Cu1 O6 Ru1 Te1 (No. 15) | r2SCAN | √⟨u_a²⟩ of Cu at 298 K: 0.108 Å | rms displacement u$_{rms}$ of Cu along [010] at T = 298 K: 0.080 Å | rms thermal displacement of Cu atoms parallel to c at 298 K: 0.112 Å | √⟨u_a²⟩ of Ru at 298 K: 0.065 Å | rms displacement u$_{rms}$ of Ru along [010] at T = 298 K: 0.069 Å | rms thermal displacement of Ru atoms parallel to c at 298 K: 0.075 Å
BiCo2BP2O10 (P21/m), at 600 K | r2SCAN+U | lattice contribution to the thermal conductivity: 2.0 W/(m K) | κ$_{lat}$ without phonon-isotope scattering: 2.0 W/(m K) | κ$_{L}$ at 100 nm grain size: 1.7 W/(m K) | thermal diffusivity of the lattice: 0.62 mm²/s | heat capacity at constant volume (C$_{v}$): 3.27 MJ/(m³ K) | heat-capacity-weighted anharmonic phonon linewidth as a percentage of frequency: 4.2
Ag1 Cu1 Hg1 S4 Si1 (No. 82) | r2SCAN | maximum thickness-shear electromechanical coupling coefficient k²: 8.4 % | maximum effective transverse piezoelectric stress constant of a clamped thin film: 0.63 C/m2 | highest piezoelectric harvester figure of merit: 3.4 GPa
As1 Mn1 V1 (No. 129) | r2SCAN | incompressibility: 113 GPa
Mg1 Se2 Zn1 (No. 31), p-type transport | HSE06 + spin-orbit coupling | S at carrier concentration 1e+18 cm⁻³ and T = 600 K: 630 μV/K | S at carrier concentration 1e+19 cm⁻³ and T = 600 K: 432 μV/K | S at carrier concentration 1e+20 cm⁻³ and T = 600 K: 241 μV/K | S at carrier concentration 1e+21 cm⁻³ and T = 600 K: 89 μV/K
Ni1 O6 Pt1 Sr2 (No. 8) | r2SCAN+U (remark: has imaginary modes) | most negative phonon frequency: -58 1/cm
Ba2Fe2O5 (Imma) | r2SCAN+U | average on-site IFC (Ba): 124 N/m | average on-site IFC (Fe): 261 N/m | average on-site IFC (O): 149 N/m
Br4 In1 Na1 (No. 19) | r2SCAN+rVV10 and r2SCAN (remark: signs depend on the cell's orientation) | e$_{14}$: -0.06 C/m2 | e$_{25}$: -0.02 C/m2 | e$_{36}$: -0.16 C/m2